HF2⁻-induced rupture of the Ge–Ge bond in the model SiGe cluster Ge(SiH3)2(OH)-GeH3 in water, 1 M etchant, +3 explicit H2O, direct reaction, no adduct formed
functional: ωB97M-V/SMD//B3LYP-D4
remark: this method missed its lab check
electronic energy of the reactant complex relative to the separated reactants: -35.4 kJ/mol
electronic energy of the first transition state relative to the separated reactants (Ge-F forms and Ge-Ge breaks): 66.2 kJ/mol
electronic energy of the first intermediate relative to the separated reactants (with the bond broken and a new group on the center): 53.0 kJ/mol
electronic energy of the second transition state relative to the separated reactants (Ge-F forms and 2 H transfers): 86.7 kJ/mol
electronic energy of the second intermediate relative to the separated reactants (with the bond broken and a new group on the center): 61.2 kJ/mol
electronic energy of the third transition state relative to the separated reactants (H transfer): 64.7 kJ/mol

the aqueous cleavage of the Si-Si bond of Si(OH)-Si under the dimer of a nine-atom cage cut from Si(100) and capped with H (a cluster model of silicon) by F⁻, 3 further explicit waters, etchant at 1 mol/L, associative path
functional: ωB97M-V/SMD//B3LYP-D4
remark: this method missed its lab check
electronic energy of the reactant complex relative to the separated reactants: -51.9 kJ/mol
electronic energy of the first transition state relative to the separated reactants (Si-F forms): -38.4 kJ/mol
electronic energy of the first intermediate relative to the separated reactants (adduct): -46.4 kJ/mol
electronic energy of the second transition state relative to the separated reactants (Si-Si breaks): -19.2 kJ/mol
electronic energy of the second intermediate relative to the separated reactants (with the bond broken and a new group on the center): -17.9 kJ/mol
electronic energy of the third transition state relative to the separated reactants (H transfer): -4.2 kJ/mol

H3PO4-aided breaking of the Si-Si bond by H2O under aqueous conditions in silicon modeled as the cluster SiH2(SiH3)-SiH3, 1 M etchant, +3 explicit H2O, direct reaction, no adduct formed
functional: ωB97M-V/SMD//B3LYP-D4
remark: this method missed its lab check
electronic energy of the reactant complex relative to the separated reactants: -26.1 kJ/mol
electronic energy of the transition state relative to the separated reactants (Si-O forms, Si-Si breaks and 3 H transfers): 92.8 kJ/mol
electronic energy of the product complex relative to the separated reactants: -79.7 kJ/mol

aqueous cleavage of the Si-O bond of Si(OH)2-O in the ring Si(OH)2O(SiH2O) (a cluster model of strained SiO2) by water, associative mechanism, in pure water, 3 extra water molecules treated explicitly
functional: ωB97M-V/SMD//B3LYP-D4
remark: this method missed its lab check
electronic energy of the reactant complex relative to the separated reactants: -40.3 kJ/mol
electronic energy of the first transition state relative to the separated reactants (Si-O forms): -30.1 kJ/mol
electronic energy of the first intermediate relative to the separated reactants (adduct): -50.5 kJ/mol
electronic energy of the second transition state relative to the separated reactants (H transfer): -42.6 kJ/mol
electronic energy of the second intermediate relative to the separated reactants (adduct): -42.3 kJ/mol
electronic energy of the third transition state relative to the separated reactants (Si-O breaks): -29.8 kJ/mol

aqueous cleavage of the Si-As bond of SiH2(OH)-AsH2 (a cluster model of arsenic-doped silicon) by OH⁻, 3 additional explicit water molecules, 1 M etchant, associative mechanism
functional: ωB97M-V/SMD//B3LYP-D4
remark: this method missed its lab check
electronic energy of the reactant complex relative to the separated reactants: -74.3 kJ/mol
electronic energy of the first transition state relative to the separated reactants (Si-O forms and H transfer): -25.6 kJ/mol
electronic energy of the first intermediate relative to the separated reactants (adduct): -69.0 kJ/mol
electronic energy of the second transition state relative to the separated reactants (Si-As breaks): -68.1 kJ/mol
electronic energy of the second intermediate relative to the separated reactants (with the bond broken and a new group on the center): -99.3 kJ/mol
electronic energy of the third transition state relative to the separated reactants (H transfer): -73.9 kJ/mol

aqueous cleavage of the As-O bond of As(OH)2-OAs(OH)2 (a cluster model of the native oxide of a III-V compound of As) by OH⁻, 3 additional explicit water molecules, 1 M etchant, associative mechanism
functional: ωB97M-V/SMD//B3LYP-D4
remark: this method missed its lab check
electronic energy of the reactant complex relative to the separated reactants: -81.1 kJ/mol
electronic energy of the first transition state relative to the separated reactants (As-O forms): -33.6 kJ/mol
electronic energy of the intermediate relative to the separated reactants (adduct): -26.7 kJ/mol
electronic energy of the second transition state relative to the separated reactants (As-O breaks): -28.0 kJ/mol
electronic energy of the product complex relative to the separated reactants: -83.4 kJ/mol

breaking of the Si–O bond in the SiO2 model compound Si(OH)2F-OSi(OH)3 by HF combined with HCl under aqueous conditions, microsolvated by 3 additional H2O, c(preassociated etchant) = 1 mol/L, associative path
functional: ωB97M-V/SMD//B3LYP-D4
remark: this method missed its lab check
electronic energy of the reactant complex relative to the separated reactants: -73.4 kJ/mol
electronic energy of the first transition state relative to the separated reactants (Si-F forms and H transfer): -40.5 kJ/mol
electronic energy of the first intermediate relative to the separated reactants (adduct): -71.9 kJ/mol
electronic energy of the second transition state relative to the separated reactants (H transfer): -59.9 kJ/mol
electronic energy of the second intermediate relative to the separated reactants (adduct): -65.1 kJ/mol
electronic energy of the third transition state relative to the separated reactants (Si-O breaks): -55.8 kJ/mol

the aqueous cleavage of the Si-N bond of Si(NH2)2(OH)-NH2 (a cluster model of silicon nitride) by OH⁻, 3 further explicit waters, etchant at 1 mol/L, associative path
functional: ωB97M-V/SMD//B3LYP-D4
remark: this method missed its lab check
electronic energy of the reactant complex relative to the separated reactants: -66.1 kJ/mol
electronic energy of the first transition state relative to the separated reactants (Si-O forms and H transfer): -13.1 kJ/mol
electronic energy of the first intermediate relative to the separated reactants (adduct): -53.9 kJ/mol
electronic energy of the second transition state relative to the separated reactants (H transfer): -32.3 kJ/mol
electronic energy of the second intermediate relative to the separated reactants (adduct): -64.1 kJ/mol
electronic energy of the third transition state relative to the separated reactants (Si-N breaks): -58.8 kJ/mol

attack of F⁻(aq) that cleaves the Hf–O linkage in HfF3–OSi(OH)3 (a molecular model of hafnium silicate), explicit solvation by 3 further H2O, 1 mol dm⁻³ etchant, mechanism in which the metal first coordinates the new ligand
functional: ωB97M-V/SMD//B3LYP-D4
remark: this method missed its lab check; includes the metal's uptake of water; the metal may hold too few waters; forms with a further bridge, which can be much lower, were left out
electronic energy of the reactant complex relative to the separated reactants: -184.8 kJ/mol
electronic energy of the first transition state relative to the separated reactants (Hf-F forms): -154.4 kJ/mol
electronic energy of the first intermediate relative to the separated reactants (with the bond whole and a new group other than water on the metal): -209.9 kJ/mol
electronic energy of the second transition state relative to the separated reactants (2 H transfers): -159.3 kJ/mol
electronic energy of the second intermediate relative to the separated reactants (with the bond whole and a new group other than water on the metal): -175.7 kJ/mol
electronic energy of the product complex relative to the separated reactants: -183.5 kJ/mol

breaking of the Ga-P bond in a cluster model of GaP, Ga(OH)2(H2O)-PH2, on reaction with HF in the aqueous phase, 1 further explicit water, etchant at 1 mol/L, a path on which the metal first binds the new group
functional: ωB97M-V/SMD//B3LYP-D4
remark: this method missed its lab check; includes the metal's uptake of water; the metal may hold too few waters
electronic energy of the reactant complex relative to the separated reactants: -51.7 kJ/mol
electronic energy of the first transition state relative to the separated reactants (Ga-F forms and 2 H transfers): -19.2 kJ/mol
electronic energy of the first intermediate relative to the separated reactants (with the bond whole and a new group other than water on the metal): -77.4 kJ/mol
electronic energy of the second transition state relative to the separated reactants (3 H transfers): 3.6 kJ/mol
electronic energy of the second intermediate relative to the separated reactants (with the bond whole and a new group other than water on the metal): -47.3 kJ/mol
electronic energy of the third transition state relative to the separated reactants (Ga-P breaks): -55.0 kJ/mol

Ge(GeH3)F2-GeH3 + F⁻ reaction in water (Ge-Ge cleavage, Ge cluster model), 3 additional explicit water molecules, 1 M etchant, associative mechanism
functional: ωB97M-V/SMD//B3LYP-D4
remark: this method missed its lab check
electronic energy of the reactant complex relative to the separated reactants: -37.9 kJ/mol
electronic energy of the first intermediate relative to the separated reactants (adduct): -60.9 kJ/mol
electronic energy of the second transition state relative to the separated reactants (Ge-O forms): -6.7 kJ/mol
electronic energy of the second intermediate relative to the separated reactants (adduct): -11.3 kJ/mol
electronic energy of the third transition state relative to the separated reactants (Ge-Ge breaks): 55.6 kJ/mol
electronic energy of the third intermediate relative to the separated reactants (with the bond broken and a new group on the center): 42.2 kJ/mol

wet-etch step in which aqueous F⁻ breaks the Si-Ge bond of the SiGe cluster model SiF3-GeH3, 3 additional explicit water molecules, 1 M etchant, associative mechanism
functional: ωB97M-V/SMD//B3LYP-D4
remark: this method missed its lab check
electronic energy of the reactant complex relative to the separated reactants: -15.3 kJ/mol
electronic energy of the first intermediate relative to the separated reactants (adduct): -90.7 kJ/mol
electronic energy of the second transition state relative to the separated reactants (Si-O forms): -75.4 kJ/mol
electronic energy of the second intermediate relative to the separated reactants (adduct): -91.8 kJ/mol
electronic energy of the third transition state relative to the separated reactants (Si-Ge breaks): -44.9 kJ/mol
electronic energy of the third intermediate relative to the separated reactants (with the bond broken and a new group on the center): -53.9 kJ/mol

Si–N bond-breaking reaction between OH⁻ and a cluster mimicking silicon nitride (Si(NH2)3-NHSi(OH)3) under aqueous conditions, 3 additional explicit water molecules, 1 M etchant, associative mechanism
functional: ωB97M-V/SMD//B3LYP-D4
remark: this method missed its lab check
electronic energy of the reactant complex relative to the separated reactants: -86.4 kJ/mol
electronic energy of the first transition state relative to the separated reactants (Si-O forms and H transfer): -30.7 kJ/mol
electronic energy of the first intermediate relative to the separated reactants (adduct): -53.8 kJ/mol
electronic energy of the second transition state relative to the separated reactants (2 H transfers): -45.9 kJ/mol
electronic energy of the second intermediate relative to the separated reactants (adduct): -100.4 kJ/mol
electronic energy of the third transition state relative to the separated reactants (2 H transfers): -57.6 kJ/mol

aqueous hydrolysis of the silicon model compound SiH2(SiH3)-SiH3 at the Si-Si bond, in neat water with 3 additional explicit waters, direct route without adduct formation
functional: ωB97M-V/SMD//B3LYP-D4
remark: this method missed its lab check
electronic energy of the reactant complex relative to the separated reactants: -18.6 kJ/mol
electronic energy of the transition state relative to the separated reactants (Si-O forms, Si-Si breaks and 4 H transfers): 96.7 kJ/mol
electronic energy of the product complex relative to the separated reactants: -79.6 kJ/mol

Si–H cleavage reaction of Si(OH)F2-H with HF2⁻ in water, 3 additional explicit water molecules, 1 M etchant, associative mechanism
functional: ωB97M-V/SMD//B3LYP-D4
remark: this method missed its lab check
electronic energy of the reactant complex relative to the separated reactants: -36.5 kJ/mol
electronic energy of the first transition state relative to the separated reactants (Si-F forms): -42.1 kJ/mol
electronic energy of the first intermediate relative to the separated reactants (adduct): -72.9 kJ/mol
electronic energy of the second transition state relative to the separated reactants (Si-F forms and H transfer): -41.2 kJ/mol
electronic energy of the second intermediate relative to the separated reactants (adduct): -52.6 kJ/mol
electronic energy of the third transition state relative to the separated reactants (Si-H breaks and H transfer): -27.9 kJ/mol

Ge–H bond rupture in aqueous medium with F⁻ as the etching species (SiGe represented by the cluster GeH(SiH3)F–H), 3 additional explicit water molecules, 1 M etchant, associative mechanism
functional: ωB97M-V/SMD//B3LYP-D4
remark: this method missed its lab check
electronic energy of the reactant complex relative to the separated reactants: -25.4 kJ/mol
electronic energy of the first transition state relative to the separated reactants (Ge-O forms and 2 H transfers): 8.1 kJ/mol
electronic energy of the intermediate relative to the separated reactants (adduct): -14.3 kJ/mol
electronic energy of the second transition state relative to the separated reactants (Ge-F forms, Ge-H breaks and 2 H transfers): 98.3 kJ/mol
electronic energy of the product complex relative to the separated reactants: -48.5 kJ/mol

aqueous oxidation of the Si-Si bond of SiH(SiH3)2-SiH3 (a cluster model of silicon) by H2O2 with F⁻, stepwise oxidation by 1 molar preassociated etchant with 3 added explicit waters
functional: ωB97M-V/SMD//B3LYP-D4
remark: this method missed its lab check
electronic energy of the reactant complex relative to the separated reactants: -31.8 kJ/mol
electronic energy of the first transition state relative to the separated reactants (Si-O forms and 2 H transfers): 33.4 kJ/mol
electronic energy of the intermediate relative to the separated reactants (with the bond whole): 21.5 kJ/mol
electronic energy of the second transition state relative to the separated reactants (Si-O forms, Si-Si breaks, O-O breaks and H transfer): 57.7 kJ/mol
electronic energy of the product complex relative to the separated reactants: -509.9 kJ/mol

reaction of NH2OH, via its O atom, with the SiO2 cluster model Si(OH)3-OSiH3 that breaks the Si–O bond in aqueous solution, 3 additional explicit water molecules, 1 M etchant, associative mechanism
functional: ωB97M-V/SMD//B3LYP-D4
remark: this method missed its lab check
electronic energy of the reactant complex relative to the separated reactants: -51.5 kJ/mol
electronic energy of the first transition state relative to the separated reactants (Si-O forms): -19.9 kJ/mol
electronic energy of the first intermediate relative to the separated reactants (adduct): -41.8 kJ/mol
electronic energy of the second transition state relative to the separated reactants (H transfer): 19.1 kJ/mol
electronic energy of the second intermediate relative to the separated reactants (adduct): 16.1 kJ/mol
electronic energy of the third transition state relative to the separated reactants (Si-O breaks): 14.7 kJ/mol

the aqueous cleavage of the Si-N bond of Si(CH3)3-NHSiH3 (a cluster model of SiCN) by HF, 3 further explicit waters, etchant at 1 mol/L, associative path
functional: ωB97M-V/SMD//B3LYP-D4
remark: this method missed its lab check
electronic energy of the reactant complex relative to the separated reactants: -34.1 kJ/mol
electronic energy of the first transition state relative to the separated reactants (Si-F forms): -9.0 kJ/mol
electronic energy of the intermediate relative to the separated reactants (adduct): -41.6 kJ/mol
electronic energy of the second transition state relative to the separated reactants (Si-N breaks): -40.8 kJ/mol
electronic energy of the product complex relative to the separated reactants: -77.5 kJ/mol

aqueous oxidation of the Si-Si bond of SiH(OH)-SiH2 in the ring SiH(OH)(SiH2)3 (a cluster model of amorphous silicon) by HO2⁻, 3 additional explicit water molecules, 1 M etchant, stepwise oxidation
functional: ωB97M-V/SMD//B3LYP-D4
remark: this method missed its lab check
electronic energy of the reactant complex relative to the separated reactants: -68.7 kJ/mol
electronic energy of the first transition state relative to the separated reactants (Si-O forms): -54.6 kJ/mol
electronic energy of the intermediate relative to the separated reactants (adduct): -78.8 kJ/mol
electronic energy of the second transition state relative to the separated reactants (Si-O forms, Si-Si breaks, O-O breaks and H transfer): -68.8 kJ/mol
electronic energy of the product complex relative to the separated reactants: -638.7 kJ/mol

the aqueous cleavage of the B-O bond of B(OH)2-OSi(OH)3 (a cluster model of borosilicate glass) by HF2⁻ with NH4⁺, 3 further explicit waters, etchant at 1 mol/L, its parts already together, associative path
functional: ωB97M-V/SMD//B3LYP-D4
remark: this method missed its lab check
electronic energy of the reactant complex relative to the separated reactants: -54.6 kJ/mol
electronic energy of the first transition state relative to the separated reactants (B-F forms): -34.0 kJ/mol
electronic energy of the first intermediate relative to the separated reactants (adduct): -59.2 kJ/mol
electronic energy of the second transition state relative to the separated reactants (2 H transfers): -41.7 kJ/mol
electronic energy of the second intermediate relative to the separated reactants (adduct): -51.5 kJ/mol
electronic energy of the third transition state relative to the separated reactants (B-O breaks): -39.4 kJ/mol

the aqueous oxidation of the Ge-H bond of GeH(GeH3)2-H (a cluster model of germanium) by H2O2, 6 further explicit waters, etchant at 1 mol/L, one-step oxidation
functional: ωB97M-V/SMD//B3LYP-D4
remark: this method missed its lab check
electronic energy of the reactant complex relative to the separated reactants: -28.1 kJ/mol
electronic energy of the product complex relative to the separated reactants: -397.2 kJ/mol

Nb-N bond breaking by aqueous HCl etchant on surface-oxidized Nb nitride (surface cluster model NbO(OH)2-NHNbO(OH)2), explicit solvation by 3 extra waters, 1 molar etchant in preassociated form, bond from metal to entering group formed first
functional: ωB97M-V/SMD//B3LYP-D4
remark: this method missed its lab check; includes the metal's uptake of water; the metal may hold too few waters; forms with a further bridge, which can be much lower, were left out
electronic energy of the reactant complex relative to the separated reactants: -169.6 kJ/mol
electronic energy of the first transition state relative to the separated reactants (Nb-Cl forms): -131.3 kJ/mol
electronic energy of the intermediate relative to the separated reactants (with the bond whole and a new group other than water on the metal): -173.4 kJ/mol
electronic energy of the product complex relative to the separated reactants: -198.8 kJ/mol

cleavage of the Si–Si bond in the Si cluster model Si(OH)3-SiH3 by aqueous HF2⁻, 2 additional explicit water molecules, 1 M etchant, associative mechanism
functional: ωB97M-V/SMD//B3LYP-D4
remark: this method missed its lab check
electronic energy of the reactant complex relative to the separated reactants: -50.9 kJ/mol
electronic energy of the first transition state relative to the separated reactants (Si-F forms): -14.6 kJ/mol
electronic energy of the intermediate relative to the separated reactants (adduct): -36.5 kJ/mol
electronic energy of the second transition state relative to the separated reactants (Si-Si breaks and H transfer): -0.7 kJ/mol
electronic energy of the product complex relative to the separated reactants: -170.0 kJ/mol

aqueous cleavage of the Si-O bond of SiF2-O in the ring SiF2O(SiH2O)3 (a cluster model of SiO2) by water (helped by H3PO4), 3 additional explicit water molecules, 1 M etchant, associative mechanism
functional: ωB97M-V/SMD//B3LYP-D4
remark: this method missed its lab check
electronic energy of the reactant complex relative to the separated reactants: -44.9 kJ/mol
electronic energy of the first transition state relative to the separated reactants (Si-O forms): -25.0 kJ/mol
electronic energy of the first intermediate relative to the separated reactants (adduct): -45.6 kJ/mol
electronic energy of the second transition state relative to the separated reactants (2 H transfers): -22.2 kJ/mol
electronic energy of the second intermediate relative to the separated reactants (adduct): -47.5 kJ/mol
electronic energy of the third transition state relative to the separated reactants (Si-O breaks and 2 H transfers): -9.5 kJ/mol

HF2⁻-induced Ge–Ge cleavage of GeH2(GeH3)-GeH3 in water (cluster model for Ge), 1 M etchant, +3 explicit H2O, direct reaction, no adduct formed
functional: ωB97M-V/SMD//B3LYP-D4
remark: this method missed its lab check
electronic energy of the reactant complex relative to the separated reactants: -22.6 kJ/mol
electronic energy of the transition state relative to the separated reactants (Ge-F forms, Ge-Ge breaks and H transfer): 102.2 kJ/mol
electronic energy of the product complex relative to the separated reactants: -16.6 kJ/mol

aqueous cleavage of the Si-Si bond of SiH(OH)-SiH2 in the ring SiH(OH)(SiH2)4 (a cluster model of amorphous silicon) by OH⁻, 1 M etchant, +3 explicit H2O, direct reaction, no adduct formed
functional: ωB97M-V/SMD//B3LYP-D4
remark: this method missed its lab check
electronic energy of the reactant complex relative to the separated reactants: -83.8 kJ/mol
electronic energy of the first transition state relative to the separated reactants (Si-O forms, Si-Si breaks and H transfer): -5.0 kJ/mol
electronic energy of the intermediate relative to the separated reactants (with the bond broken and a new group on the center): -103.8 kJ/mol
electronic energy of the second transition state relative to the separated reactants (H transfer): -77.0 kJ/mol
electronic energy of the product complex relative to the separated reactants: -178.2 kJ/mol

Si–N bond rupture upon H3PO4 attack on the silicon nitride model compound SiF3-NHSiH3 in aqueous media, 3 additional explicit water molecules, 1 M etchant, associative mechanism
functional: ωB97M-V/SMD//B3LYP-D4
remark: this method missed its lab check
electronic energy of the reactant complex relative to the separated reactants: -34.1 kJ/mol
electronic energy of the first transition state relative to the separated reactants (Si-O forms): -37.4 kJ/mol
electronic energy of the first intermediate relative to the separated reactants (adduct): -60.3 kJ/mol
electronic energy of the second transition state relative to the separated reactants (H transfer): -39.8 kJ/mol
electronic energy of the second intermediate relative to the separated reactants (adduct): -84.0 kJ/mol
electronic energy of the third transition state relative to the separated reactants (Si-O forms): -61.3 kJ/mol

HCl-mediated In–O bond scission in [In(OH)3–OSi(OH)3]⁻ (In silicate cluster model) in water, explicit solvation by 3 extra waters, 1 molar etchant in preassociated form, bond from metal to entering group formed first
functional: ωB97M-V/SMD//B3LYP-D4
remark: this method missed its lab check; includes the metal's uptake of water; the metal may hold too few waters; forms with a further bridge, which can be much lower, were left out
electronic energy of the reactant complex relative to the separated reactants: -129.1 kJ/mol
electronic energy of the first transition state relative to the separated reactants (In-Cl forms): -122.5 kJ/mol
electronic energy of the first intermediate relative to the separated reactants (with the bond whole and a new group other than water on the metal): -149.4 kJ/mol
electronic energy of the second transition state relative to the separated reactants (2 H transfers): -104.6 kJ/mol
electronic energy of the second intermediate relative to the separated reactants (with the bond whole and a new group other than water on the metal): -130.5 kJ/mol
electronic energy of the third transition state relative to the separated reactants (In-O breaks): -124.6 kJ/mol

aqueous oxidation of the Si-H bond of Si(OSiH3)(SiH3)2-H (a cluster model of silicon's native oxide) by HO2⁻, 3 additional explicit water molecules, 1 M etchant, stepwise oxidation
functional: ωB97M-V/SMD//B3LYP-D4
remark: this method missed its lab check
electronic energy of the reactant complex relative to the separated reactants: -28.0 kJ/mol
electronic energy of the intermediate relative to the separated reactants (adduct): -72.8 kJ/mol
electronic energy of the product complex relative to the separated reactants: -505.2 kJ/mol

Si–N bond rupture upon NH3 attack on the silicon nitride model compound Si(NH2)2F-NHSiH3 in aqueous media, 3 additional explicit water molecules, 1 M etchant, associative mechanism
functional: ωB97M-V/SMD//B3LYP-D4
remark: this method missed its lab check
electronic energy of the reactant complex relative to the separated reactants: -38.6 kJ/mol
electronic energy of the first intermediate relative to the separated reactants (adduct): -53.8 kJ/mol
electronic energy of the second transition state relative to the separated reactants (H transfer): -33.9 kJ/mol
electronic energy of the second intermediate relative to the separated reactants (adduct): -94.2 kJ/mol
electronic energy of the third transition state relative to the separated reactants (Si-N forms): -32.5 kJ/mol
electronic energy of the third intermediate relative to the separated reactants (adduct): -57.8 kJ/mol

the aqueous cleavage of the Ge-Si bond of Ge(OH)2F-SiH3 (a cluster model of SiGe) by OH⁻, 3 further explicit waters, etchant at 1 mol/L, associative path
functional: ωB97M-V/SMD//B3LYP-D4
remark: this method missed its lab check
electronic energy of the reactant complex relative to the separated reactants: -73.5 kJ/mol
electronic energy of the first transition state relative to the separated reactants (Ge-O forms and H transfer): -48.1 kJ/mol
electronic energy of the intermediate relative to the separated reactants (adduct): -107.1 kJ/mol
electronic energy of the second transition state relative to the separated reactants (Ge-Si breaks and H transfer): 29.8 kJ/mol
electronic energy of the product complex relative to the separated reactants: -128.6 kJ/mol